gas-phase oxidative addition Ru(chd)(CO)2 + H2O → RuH(chd)(OH)(CO)2, chd: 1,3-cyclohexadiene; r2SCAN-D4//ωB97X-D3(BJ) (ωB97X-V for some structures) (remark: the same calculation in ωB97M-V missed its lab check on transition metals' reaction enthalpies; a species has a lower, rearranged form); ΔH_rxn at 298 K -13.5 kJ mol⁻¹
gas-phase reaction HfCl4 + Si(CH3)(OSiH3)3 → Hf(CH3)Cl3 + SiCl(OSiH3)3, second reactant: a molecular model of a methyl; surface modeled: a low-k organosilicate; PW6B95-D3(BJ)//ωB97X-D3(BJ) (remark: not checked against measurements); ΔH_rxn at 298 K 98.0 kJ mol⁻¹
insertion reaction WF6 + SiCl2 → W(SiCl2F)F5 in the gas phase; PW6B95-D3(BJ)//ωB97X-D3(BJ) (remark: the same calculation in ωB97M-V missed its lab check on transition metals' reaction enthalpies); ΔH_rxn at 298 K -114.4 kJ mol⁻¹
gas-phase reaction NiF2 + H2 → NiHF + HF; ωB97M-V//PBE0-D3(BJ) (remark: not checked against measurements); enthalpy of reaction at 298 K 84.7 kJ mol⁻¹; ΔG (298 K, 1 bar) 74 kJ mol⁻¹; ΔG (500 K, 1 bar) 67 kJ mol⁻¹; ΔG (700 K, 1 bar) 60 kJ mol⁻¹
the gas-phase reaction AlEt2Cl + H2O → AlEt2(OH) + HCl; CCSD(T)//PBE0-D3(BJ) (remark: not checked against measurements); enthalpy of reaction at 298 K 29.4 kJ mol⁻¹
the gas-phase reaction Hf(N(CH3)2)4 + cyclo[NHSiH2NHSiH2] → Hf(cyclo[NSiH2NHSiH2])(N(CH3)2)3 + HN(CH3)2, second reactant: a molecular model of a silazane ring of two Si; surface modeled: silicon nitride; ωB97M-V//ωB97X-D3(BJ) (remark: not checked against measurements; a structure keeps a stray imaginary mode); ΔH_rxn at 298 K -33.2 kJ mol⁻¹; Gibbs free energy of reaction at 100 °C and 1 bar -36.1 kJ mol⁻¹; Gibbs free energy of reaction at 200 °C and 1 bar -36.7 kJ mol⁻¹; Gibbs free energy of reaction at 300 °C and 1 bar -37.2 kJ mol⁻¹; Gibbs free energy of reaction at 400 °C and 1 bar -37.6 kJ mol⁻¹
gas-phase abstraction Ti(N(CH3)2)3Cp + H → Ti(CH3NCH2)(N(CH3)2)2Cp + H2; r2SCAN-D4//ωB97X-D3(BJ) (remark: the same calculation in ωB97M-V missed its lab check on transition metals' reaction enthalpies); ΔH_rxn at 298 K -75.2 kJ mol⁻¹
gas-phase reaction Te(NiPr2)2 → TeH(NiPr2) + iPrN=CMe2; ωB97M-V//PBE0-D3(BJ) (remark: not checked against measurements); enthalpy of reaction at 298 K 43.5 kJ mol⁻¹; ΔG (298 K, 1 bar) -19 kJ mol⁻¹; ΔG (500 K, 1 bar) -63 kJ mol⁻¹; ΔG (700 K, 1 bar) -107 kJ mol⁻¹
the gas-phase reaction Al(N(CH3)2)F2 → AlF2 + N(CH3)2; ωB97M(2)//PBE0-D3(BJ) (remark: not checked against measurements); enthalpy of reaction at 298 K 389.3 kJ mol⁻¹
gas-phase oxidative addition Ru(acac)2(CO) + NH3 → RuH(acac)2(NH2)(CO), acac: acetylacetonate; ωB97M-V//ωB97X-D3(BJ) (remark: this method missed its lab check on transition metals' reaction enthalpies; a species has a lower, rearranged form; the path may end in a higher isomer of the product); ΔH_rxn at 298 K 135.5 kJ mol⁻¹; Gibbs free energy of reaction at 100 °C and 1 bar 196.2 kJ mol⁻¹; Gibbs free energy of reaction at 200 °C and 1 bar 212.5 kJ mol⁻¹; Gibbs free energy of reaction at 300 °C and 1 bar 228.6 kJ mol⁻¹; Gibbs free energy of reaction at 400 °C and 1 bar 244.6 kJ mol⁻¹
gas-phase reaction Zn(C2H5)(acac) → Zn(acac) + C2H5, acac: acetylacetonate; r2SCAN+rVV10//PBE0-D3(BJ) (remark: not checked against measurements); enthalpy of reaction at 298 K 262.5 kJ mol⁻¹
the gas-phase protolysis AlCl3 + CH3CH(CH3)OH → Al(CH3CH(CH3)O)Cl2 + HCl; PW6B95-D3(BJ)//ωB97X-D3(BJ); ΔH_rxn at 298 K 12.2 kJ mol⁻¹